Calculated properties

At the r2SCAN ΔSCF on r2SCAN+rVV10 geometries level, an O atom (bonded to Ru, and to As and Ga of the surface) of intact adsorbed RuO4 on bare, unpassivated (110) GaAs (adsorbed at an areal density of 0.74/nm²) (remark: its lab check passed, but had no case like this; partly dissociated, with a bond stretched by over 18%; a bond of the surface opens; less sure, as electrons probably drifted into a level that the hole pulls down) shows a core-level O 1s binding energy (from the vacuum level of the adsorbate-free surface, calibrated to one measured line) of 535.89 eV. At the HSE06 level, interstitial Ga near a-SiO2 on a-InGaZnO4, model 2 (host a-SiO2, depth from interface 2: 2.3 Å, bonded neighbors: 5 O at q = +3, 1 O at q = +1) (remark: one site in one model; one charge is only metastable; not converged with the cell's size; an unsure charge correction; its depth differs with its charge; this method missed its lab check; includes rebonding) shows a vertical level above valence band of amorphous InGaZnO4 (charge +2 to +3) of 0.28 eV, a relaxation energy after the vertical transition (charge +2 to +3) of 3.67 eV and a mass-weighted displacement ΔQ between the charge states (+3/+2) of 27.5 amu^½ Å. According to HSE06-D3(BJ)//r2SCAN+rVV10, the etch step (*C)3Si• + CH3Cl(g) → (*C)3SiCl + CH3(g) (the dangling bond taking Cl from CH3Cl) on 4H-SiC(0001) slab whose top-layer Si atoms are each capped with a single H (0.98 nm² surface cell) (remark: this method missed its lab check on barriers; on the hexagonally stacked one of this polytype's two terraces; semilocal DFT tends to lower or remove radicals' barriers) has an activation barrier (from the adsorbed state) of 0.14 eV, a transition-state energy (relative to the separated reactants) of -0.10 eV, a reverse barrier (from the adsorbed products) of 1.18 eV and an overall barrier (largest rise from any state to a later one, desorption included) of 0.14 eV. At the r²SCAN level, RhAl(110)/SiO2(0001) coincidence interface (α-quartz, O-terminated), Mo on Rh site (substitutional at the most loosely packed Rh site, 1.25 nm² per solute, 10:6 supercell matching, rotation 0°, in-plane strain in SiO2 of 0.9% and -1.1%) (remark: not checked against measurements; an idealized interface, with no sites tried inside the SiO2; the partner has distorted) shows a segregation energy from a substitutional site in bulk RhAl (negative if bound) of -1.93 eV. According to ωB97X-D3(BJ), the reactant complex of the gas-phase silylation Cu(acac)2 + SiHCl3 → Cu(SiCl3)(acac) + Hacac (doublet; Hacac: acetylacetone (enol), acac: acetylacetonate) has a H-O distance (bond that the reaction forms) of 2.63 Å and a H-O Mayer bond order (bond that the reaction forms) of 0.00. According to LAK on r2SCAN geometries, an O atom (neighbours Zn at 2.12 Å (which has 4 O), In at 2.12 Å (5 O), In at 2.16 Å (3 O), Zn at 2.27 Å (4 O); 2.98 Å from the defect) at an O vacancy holding one H (charge 0; as H on metal; the missing O was bonded to 1 In, 1 Ga and 1 Zn; nearest metals In at 1.5 Å, Ga at 1.8 Å, Zn at 2.2 Å, Zn at 3.4 Å and Zn at 3.5 Å) in low-density non-crystalline InGaZnO4 (mass density 5.24 g/cm³) (remark: a learned potential made the glass; this form is never the stable one in HSE06) has a net s spin on the atom (in its PAW sphere) of 0.006 electrons and a net p spin on the atom (in its PAW sphere) of 0.039 electrons. According to rev-vdW-DF2, H in place of one Mo atom 1.7 Å below the Si-terminated hexagonal MoSi2(10-11) surface (H sits at the side of the vacancy, whose formation is included) (remark: metastable, as the impurity lies lower away from the site) has a height of H above the clean surface's top atoms of -0.73 Å, a displacement of H from the lattice site of 1.98 Å, a distance from H to the nearest Mo of 1.80 Å, a distance from H to the nearest Si of 1.87 Å, a Bader charge of H of -0.36 e and a largest displacement of a host atom of 0.28 Å. At the r2SCAN ΔSCF on r2SCAN+rVV10 geometries level, a surface O atom (bonded to 2 Hf, and to Hf of the adsorbate; 0.1 Å below the adsorbate-free surface's top heavy atom) beside the adsorbed product of the step O-H* + (O)2HfCl2* → (O)3HfCl* + HCl (earlier: HfCl4 binds at O-H and loses Cl as HCl, then the grafted group loses Cl as HCl to another O-H) on surface-hydroxylated m-HfO2(001) (7.6 OH_br/nm²) (adsorbed at an areal density of 0.95/nm²) (remark: its lab check passed, but had no case like this; the product may have lower forms) shows a core-level O 1s binding energy (from the vacuum level of the adsorbate-free surface, calibrated to one measured line) of 534.92 eV, a core-level O 1s binding-energy shift (relative to the substrate's own line) of -0.38 eV, an initial-state part of the O 1s shift (relative to the substrate's own line) of -0.54 eV and a final-state (screening) part of the O 1s shift (relative to the substrate's own line) of 0.16 eV. According to HSE06 on r2SCAN geometries, an O atom (bonded to 3 In and 1 Ga; 2.99 Å from the defect) at interstitial H (charge +1; as a hydroxyl; nearest metals Ga at 2.5 Å, In at 2.6 Å, In at 2.9 Å, Ga at 3.1 Å and Ga at 3.2 Å) in amorphous indium gallium oxide with an atomic In:Ga ratio of 1:1 (remark: such values missed their lab check; a learned potential made the glass) has a quadrupole coupling C_Q of ¹⁷O of -2.71 MHz. At the transition-state theory on HSE06-D3(BJ)//r2SCAN+rVV10 with a ωB97M-V cluster correction level, the etch step (*NH)SiF(CH3)2 + HF(g) + NH3(g) → *NH2 + NH3(g) + SiF2(CH3)2(g) (HF breaking the last Si-N back bond, with NH3 as the proton's relay) on (101) surface of α-cristobalite SiO2 with a single-silanol density of 4.9 nm⁻² (1.63 nm² surface cell) (remark: r2SCAN+rVV10 missed its lab check on barriers; a higher saddle may lie on the way; a proton is already shared or passed in the adsorbed state; the products lie above the transition state) shows a log10 of the rate constant of crossing the barrier in s⁻¹ (from the adsorbed state, 25 °C) of 3.6, a log10 of the rate constant of crossing the barrier in s⁻¹ (from the adsorbed state, 250 °C) of 7.9 and a log10 of the rate constant of crossing the barrier in s⁻¹ (from the adsorbed state, 600 °C) of 10.3. According to RPBE//rev-vdW-DF2, N adatom overlayer on Si/Ti-terminated Ti5Si3(0001) (surface cell area 1.44 nm²) (remark: not checked against measurements; the surface itself rearranges; may be far too high, as forms that rebuild the surface were set aside) has a mean formation energy per adsorbate (16.7 per nm², against N2(g)) of -0.98 eV. According to r2SCAN+rVV10, the reaction O-H* + AlMe2(OiPr) → O-AlMe(OiPr)* + CH4 (first ligand exchange) on OH-functionalized Si(100)-(2×1) with one OH/H pair on each dimer, identically oriented throughout the row (1.18 nm² supercell) (remark: its k-points omit Γ, so the gap may be too wide) has a highest occupied level of the slab (before the step, relative to vacuum) of -4.94 eV, a lowest unoccupied level of the slab (before the step, relative to vacuum) of -3.39 eV and a highest occupied level of the slab (after the step, with any gaseous product gone, relative to vacuum) of -4.60 eV. At the r2SCAN+rVV10 level, a free-standing (011) film of 12 cation layers cut from antipolar orthorhombic (Pbca) Hf0.5Zr0.5O2 (indexed on a 10.0 × 5.2 × 5.1 Å cell, Hf and Zr in alternate planes, bare) (remark: not checked against measurements) shows an effective coordination number in cation layer 7 (counted from the face with the higher vacuum level) of 6.9, an effective coordination number in cation layer 8 (counted from the face with the higher vacuum level) of 6.8, an effective coordination number in cation layer 9 (counted from the face with the higher vacuum level) of 6.8, an effective coordination number in cation layer 10 (counted from the face with the higher vacuum level) of 6.8, an effective coordination number in cation layer 11 (counted from the face with the higher vacuum level) of 6.3 and an effective coordination number in cation layer 12 (counted from the face with the higher vacuum level) of 4.7. At the r²SCAN level, Mg on Ga's site next to O on P's site in zinc-blende GaP [F-43m] (charge -2, Cs symmetry, local vibrational mode: the 4th highest of 4, in a phonon gap) (remark: its lab check passed, but had no case like this) shows a harmonic wavenumber of 286 cm-1, a harmonic wavenumber (¹⁸O in place of ¹⁶O at the defect's O) of 285 cm-1 and a harmonic wavenumber (²⁶Mg in place of ²⁴Mg at the defect's Mg) of 284 cm-1. At the r2SCAN+rVV10 level, the etch step (*NH)2(*O)SiF + HCl(g) → (*NH)(*O)SiClF + *NH2 (HCl breaking the Si-N back bond) on amorphous Si2N2O terminated with 1.7 NH2, 3.4 OH and 3.4 NH groups per nm² (initial-state bond distances at the Si site: 1.59 Å to F, 1.64 Å to O, 1.69 and 1.71 Å to N, with the 1.71 Å bond breaking, surface cell of 1.18 nm²) (remark: not checked against measurements; its edge-sharing tetrahedra may be unusually reactive; one patch of a glass that a learned potential made; one site of one small amorphous model; the surface is metastable, as it has a lower form) shows a reaction energy (from the separated reactants to the product) of -0.73 eV. According to rev-vdW-DF2//r2SCAN+rVV10, the reaction O-H* + SiMeCl3 → O-SiMeCl2* + HCl (first ligand exchange) on hydroxylated α-Al2O3(0001), with 15.3 bridging OH per nm² (1.37 nm² cell) (remark: r2SCAN+rVV10 missed its lab check on barriers) has an activation barrier (from the adsorbed state) of 1.00 eV, a transition-state energy (relative to the separated reactants) of 0.52 eV and an overall barrier (largest rise from any state to a later one, desorption included) of 1.00 eV. According to optB88-vdW on rev-vdW-DF2 geometries, an ordered monolayer of the alcohol C10H5F17O (R-OH → RO* + ½ H2, R = 1H,1H,2H,2H-perfluorodecyl) on bare (111)-oriented nickel surface (3.21 molecules/nm², 1 per cell) (remark: this kind of calculation missed its lab check; such changes were mostly too negative; noisy by about 0.05 eV) has a change in work function on coating of -0.49 eV. According to rev-vdW-DF2, SiCl adsorbed on the Si-terminated NbSi2(10-12) surface pre-covered by 3.9 N nm⁻² (surface cell area 1.53 nm²) (remark: the surface itself rearranges; the layer has a lower arrangement that the search missed; the search may have missed a lower arrangement of the layer) has a net Bader charge on the adsorbate of -0.24 e, a work function change on adsorption of 0.13 eV and a highest harmonic wavenumber of the adsorbate of 538 cm-1. According to PBE0-D3(BJ)/SMD//B3LYP-D4, water attack facilitated by NH3(aq) on the SiN_x model cluster Si(NH2)(OH)2-N(SiH3)2 with rupture of the Si–N bond (3 extra explicit H2O, [etchant] = 1 M, associative pathway) (remark: this method missed its lab check) has a Gibbs energy of the product complex relative to the separated reactants (25 °C) of -25.5 kJ/mol. At the HSE06 ΔSCF on r2SCAN geometries level, the metal atom (of those within 4 Å) whose 1s level changes most at an O vacancy (charge +2) in amorphous multicomponent oxide with In, Ga and Zn cations in a mole ratio of 1:4:1 (remark: not checked against measurements; a learned potential made the glass; without the cell's charged background, about 0.2 eV higher per unit of positive charge; some sites include a lasting rearrangement of the glass) shows a core-level In 3d binding-energy shift (relative to its element's mean in the defect-free film, mean over 5 sites where that is In) of 0.34 eV, a core-level In 3d binding-energy shift (relative to its element's mean in the defect-free film, lowest of 5 sites where that is In) of -0.08 eV and a core-level In 3d binding-energy shift (relative to its element's mean in the defect-free film, highest of 5 sites where that is In) of 0.78 eV. According to HSE06, a La_Zr-H_i pair in zircon-type ZrSiO4 (charge +2, spin 1, about C1 symmetry, nucleus: O with 1 Si at 1.60 Å, 1 Zr at 2.17 Å and 1 La at 2.41 Å, 2.33 Å from the atom with the most spin) (remark: the defect's images may have set the spin's place) has an isotropic ¹⁷O hyperfine coupling a of -5.87 MHz, an axial ¹⁷O hyperfine coupling b (A∥ = a + 2b) of -16.0 MHz, a quadrupole coupling eQVzz/h of ¹⁷O of 4.49 MHz, a field-gradient asymmetry η of 0.25, a net spin on the atom (in its Voronoi cell) of 0.181 electrons and a net s spin on the atom (in its PAW sphere) of 0.003 electrons. At the harmonic transition-state theory on RPBE//rev-vdW-DF2 level, the elementary step SiBrCH3* → SiCH3* + Br* on the Si-terminated ZrSi2(021) surface, axes c < a < b shows a log10 of the forward rate constant in s⁻¹ (200 °C) of 9.0, a log10 of the forward rate constant in s⁻¹ (300 °C) of 9.6, a log10 of the forward rate constant in s⁻¹ (400 °C) of 10.1 and a log10 of the backward rate constant in s⁻¹ (300 °C, per site at unit coverages) of 2.9. At the ωB97X-D3(BJ) level, the gas-phase protolysis AlH(CH3)(NH2) + NH3 → AlH(NH2)2 + CH4 shows a Al-N distance (new bond in the first product) of 1.77 Å, a Al-N Mayer bond order (new bond in the first product) of 1.18, a Hirshfeld charge on the Al in the first product of 0.55 e, a H-C distance (new bond in the second product) of 1.10 Å and a H-C Mayer bond order (new bond in the second product) of 1.00. According to PBEsol on HSE06 geometries, the Mn_La defect in hexagonal lanthana (charge +1, spin 3/2, about Cs symmetry, nucleus: Mn with 4 O at 1.76 to 1.83 Å, part of the defect and with the most spin) (remark: transition-metal guests' couplings missed their lab check; this charge is never the stable one; the orbital term is left out, and may be large) has an isotropic ⁵⁵Mn hyperfine coupling a of -102 MHz and an axial ⁵⁵Mn hyperfine coupling b (A∥ = a + 2b) of -10.7 MHz. At the harmonic transition-state theory on RPBE//rev-vdW-DF2 level, the reaction CH3CH2CH3* → CH3CH2CH2* + H* on Ir(100) shows a log10 of the backward rate constant in s⁻¹ (300 °C, per site at unit coverages) of 6.8 and a log10 of the reaction probability per collision from the gas (300 °C) of -9.5. According to r²SCAN, an O atom (bonded to 2 In and 2 Ga; 3.25 Å from the defect) at interstitial H (charge +1; as a hydroxyl; nearest metals Ga at 2.3 Å, Zn at 2.5 Å, Ga at 2.7 Å, In at 2.7 Å and Ga at 3.0 Å) in amorphous multicomponent oxide with In, Ga and Zn cations in a mole ratio of 3:2:1 (remark: not checked against measurements; a learned potential made the glass; without the cell's charged background, about 0.2 eV higher per unit of positive charge; with the core hole its sign may differ) has an initial-state O 1s binding-energy shift (relative to its element's mean in the defect-free film) of 0.42 eV and an initial-state O 1s binding-energy shift (relative to the same atom without the defect) of 0.05 eV. According to PBEsol ΔSCF on HSE06 geometries, a Ga atom (bonded to 3 N at 1.86 to 1.88 Å; 0.0 Å from the defect's centre; 1.0 Å into the GaN from the interface) at a Ga dangling bond (backed by three N) (charge +1; 1.0 Å into the GaN from the interface) in a stack of SiO2 on (1-100) GaN (remark: atoms' shifts narrowly missed their lab check; one small model of the interface) has a core-level Ga 2p binding-energy shift (relative to the mean line inside the GaN without the defect) of 1.50 eV, an initial-state part of the Ga 2p shift (relative to the mean line inside the GaN without the defect) of 1.53 eV and a final-state (screening) part of the Ga 2p shift (relative to the mean line inside the GaN without the defect) of -0.03 eV. According to DD-PBE0, interstitial H in amorphous In2O3 (in cells of 150 atoms) (number of atoms: 150, sample index: 3, Fermi level: CBM, reference: ½H2) (remark: a learned potential made the glass; not checked against measurements) has a formation energy at the most stable site (charge +1) of -1.41 eV, a formation energy at the most stable site (charge -1, counting only the hydride at -1) of 1.23 eV and a formation energy at the most stable site (charge -1, as a hydroxyl beside two trapped electrons) of 1.11 eV. According to r2SCAN + T-matrix, the F_C defect in cubic carbon (C) [Fd-3m, #227] (neutral charge state with 1 unpaired electron) (remark: not checked against measurements; leaves out scattering by the defect's spin or reorientation) has a lowest resonant phonon-scattering frequency (sharp or broad, from the scattering phase shifts) of 9.3 THz. At the B2GP-PLYP-D3(BJ)//ωB97X-D3(BJ) level, the gas-phase ion-pair formation e⁻ + LaCl2(NMe2) → LaCl2⁻ + NMe2⁺ (rearranged) + e⁻ (remark: not checked against measurements) shows a thermochemical threshold energy at 0 K of 8.19 eV. According to r²SCAN, Cu on a Si site at the Σ5 (210)[001] symmetric tilt grain boundary of CaF2-type NiSi2 (ground-state solute position, one solute per 1.30 nm² of boundary) has a shortest Cu-Si distance from the solute of 2.40 Å, a shortest Cu-Ni distance from the solute of 2.46 Å, a Bader charge of the Cu solute of 0.02 e and a Voronoi volume of the Cu solute of 13.9 Å³. According to r²SCAN, the (111) facet of cubic niobium monocarbide (NbC) [Fm-3m, #225] (one face of a slab cut with steps, 15.5 Å thick, lateral cell 6.34 by 6.34 Å, included angle 60°, C lying 2.34 Å under that face's outermost atom) (remark: r2SCAN probably overstates the clean faces' magnetism; may depend on the slab's thickness) has a Bader charge of -1.79 e and a shortest C-Nb distance of 2.119 Å.